With r²SCAN, we obtain for intermetallic NbTa2NiAl8 (Fmmm) an electronic DOS in a window of about ±0.4 eV centered on the Fermi energy of 0.451 states/eV per atom.

Calculations on a neutral Si vacancy (site 3 of 3) in NbWSi3C5 (P3m1) (40-atom cell) with HSE yield an electronic DOS in a window of about ±0.4 eV centered on the Fermi energy of 0.249 states/eV per atom.